{"formula": "PtPd9Zn2", "sg": "P4/mmm", "case": "neutral Pd vacancy (site 3 of 4), 48-atom cell", "xc": "DFT-r2SCAN", "average outward displacement of the defect's nearest neighbors [Å]": -0.055, "largest displacement magnitude among host-lattice atoms [Å]": 0.088}